DFT results

Fe2CoNi2 (Imm2)
functional: DFT-PBE
remark: doubtful: the cell and its end members may not have kept one structure
Fe2Ni3–Fe2Co3 mixing energy (Immm endmembers as reference): 25.55 meV per atom